Calculated properties

r2SCAN meta-GGA run on CsAsP2O8 (R-3) finished: energy separation ΔE to the next valence band = 0.00 eV
r2SCAN meta-GGA run on SrWNiP₂ (I4̄m2) finished: modulus of rigidity = 40.5 GPa, Young's modulus E = 105 GPa, Poisson ratio = 0.30, mass density = 6.99 g/cm³, bulk modulus of elasticity = 85.6 GPa, AU = 1.3